r2SCAN predicts that Ba2InOsO6 (Fm-3m) has a magnetic moment of 0.00 μB/atom.
r²SCAN+rVV10 gives Ba3As4 (100) (Fdd2, no. 43) an E_vac − E_VBM of 2.97 eV.
HSE06 predicts that Sn2Sb2Te4S (P-3m1, no. 164) has a calculated minimum direct energy gap of 0.51 eV and a bandgap calculated with spin–orbit coupling (SOC) of 0.28 eV.
r²SCAN+rVV10 predicts that Ba3Au3Zn (C2/m) has an enthalpy of formation of -0.66 eV per atom.
r²SCANh gives CaMg3Zn12Se16 (I-4m2, no. 119) a magnetic moment of 0.00 μB/atom.
HSE06 predicts that ZrSn4O10 (P-1) has a calculated bandgap of 3.69 eV.
r²SCANh gives Sr8Ta15NbO48 (P1, no. 1) an enthalpy of formation of -3.30 eV per atom.
HSE06 gives CaMg28PdCr2O32 (Fmm2, no. 42) (remark: the magnetic order is undecided) a magnetic moment of 0.09 μB/atom.